DFT results

- Cu2Al3 (P-3m1), Mg substituting for Al (11-fold site), 1 in 18: r2SCAN+SOC (remark: doubtful: it includes the strain energy of another functional's geometry) energy of substitution 0.03 eV
- HfO8RuW2 (Cmm2, #35): PET-OMAD-S (machine-learned potential) bulk modulus 242 GPa
- CaLa2Te3 (P-3m1), (10-10) surface, 15.5 Å film: DFT (r2SCAN) DOS within ~0.2 eV of EF 0.584 states/eV per atom
- FGaS (R3m, #160), atomically thin sheet, 2 ML: HSE06+D3(BJ) calculated minimum vertical band gap 1.228 eV
- N6RuTi3Zr2 (C2/m, #12): DFT-PBEsol DOS within ~0.4 eV of EF 0.593 states/eV per atom
- AsCaZn (C2/m, #12): PET-OMAD-S (machine-learned potential) (remark: without LO-TO splitting) highest phonon wavenumber at q = 0 (without LO–TO splitting) 224 cm⁻¹
- GeSe2 (P4_12_12, #92): hybrid DFT (HSE06) volume 28.3 Å3/atom
- BGaMo2 (P6_3/mmc, #194), neutral B-on-Ga antisite, supercell size: 32 atoms: mBEEF DOS within ~0.4 eV of EF 0.453 states/eV per atom
- Sr5Tl3 (Fmmm), neutral H interstitial, 32-atom cell: r2SCAN+SOC DOS within ~0.4 eV of EF 0.878 states/eV per atom
- Li2Na2PbSb2 (0001) (R-3m, #166), 8.4 Å thick film: PET-MAD-S 1.6+D3(BJ) (machine-learned potential) specific surface energy 0.36 J/m²
- As2CaMn2 (P-3m1, #164), P atom occupying an As lattice site, substitution level 1/12: DFT-PBEsol DOS within ~0.4 eV of EF 0.507 states/eV per atom, net spin magnetisation per cell 0.007 Bohr magnetons, largest atomic spin magnetic moment 3.284 Bohr magnetons
- O3SeSr (001) (P2_1/m, #11), 18.7 Å thick film: DFT (r2SCAN) electron affinity χ 1.67 eV
- AuGa3Sc2 (11-20) (P3m1, #156), 8.6 Å thick film: r2SCAN+SOC DOS within ~0.2 eV of EF 0.591 states/eV per atom
- Cr2PtW (Ama2, #40): SevenNet-0 (machine-learned potential) E_f -0.10 eV atom⁻¹
- NiGeP3 (Cc), (010) surface, 21.1 Å film: DFT (r2SCAN) specific surface energy 0.80 J/m²
- SrSiO3 (Pm-3m), Lu substituting for Sr, 1 in 8: DFT-PBEsol unit-cell parameter a 3.669 Å, average nearest-neighbor distance at the 12-coordinate dopant site 2.523 Å, ΔV/V (per-atom volumes) 1.447 %
- thortveitite-type Ge2O7Sc2, As atom occupying a Sc lattice site, substitution level 1/6: DFT-PBEsol calculated widest band gap in the vicinity of the Fermi level 3.571 eV, calculated gap between the highest occupied and lowest unoccupied levels 3.571 eV
- In3Pt2Y2 (C2/m, #12): DFT-PBEsol DOS within ~0.4 eV of EF 0.602 states/eV per atom
- InMg2Rh3 (Cmmm, #65), neutral Mg-on-Rh antisite (next to 2 In and 6 Mg), 54-atom host supercell, chemical potentials taken from the elemental phases: DFT-PBEsol (remark: doubtful) E_f 0.12 eV
- AuO2Y (10-10) (P6_3/mmc, #194), 9.2 Å thick film: HSE06@PBE calculated minimum vertical band gap 3.487 eV
- CaO3 (010) (Aea2, #41), 9.1 Å thick film: MACE-MPA-0 (machine-learned potential) specific surface energy 0.54 J/m²
- Mo3V4 (0001) (R-3m, #166), 12.4 Å thick film: DFT-PBEsol workfunction 3.92 eV
- Cd5Mg3Te8 (Pm, #6), Bi atom occupying a Te lattice site (site 4 of 8), substitution level 1/16: r2SCAN+rVV10 (remark: doubtful: the moment doesn't fit the electron count, so bands are partly filled on this k-mesh) net spin magnetisation per cell 0.778 Bohr magnetons, largest atomic spin magnetic moment 0.238 Bohr magnetons
- NbRu5Ta2Ti2 (P4/mmm, #123): DFT (r2SCAN) E_f -0.56 eV atom⁻¹
- GeN8Y6Zn (P-42m, #111), Al atom occupying a Ge lattice site, substitution level 1/4: DFT (r2SCAN) calculated widest band gap in the vicinity of the Fermi level 0.983 eV, calculated gap between the highest occupied and lowest unoccupied levels 0.000 eV
- Al2LaRh (Cmcm, #63): DFT (r2SCAN) volume 20.7 Å3/atom
- BGa2Ru2Y (P4/mmm, #123), Cu atom occupying a Ru lattice site, substitution level 1/8: r2SCAN+rVV10 energy of substitution 1.54 eV
- Au2PdZn6 (001) (C2/m, #12), 7.8 Å thick film: DFT (LDA) calculated energy gap 0.00 eV
- CaHf2Ir2 (I4/mmm, #139), Sc atom occupying a Hf lattice site, substitution level 1/10: DFT (r2SCAN) energy of substitution 0.04 eV
- Mo2RuTe4 (P-1): DFT (LDA) (remark: doubtful: the gap is so narrow that the bands may be crossed or inverted) calculated minimum vertical band gap 0.175 eV
- Te6VZr2 (C2/m, #12), atomically thin sheet, 1L: PBEsol+DMFT highest long-lived on-site d-electron moment in the paramagnetic (PM) phase 1.861 Bohr magnetons, largest unscreened (instantaneous) d-shell local moment 2.425 Bohr magnetons, quasiparticle mass enhancement 2.681
- AsSc (P6_3/mmc, #194), neutral Sc monovacancy, supercell size: 32 atoms: rSCAN DOS within ~0.4 eV of EF 0.270 states/eV per atom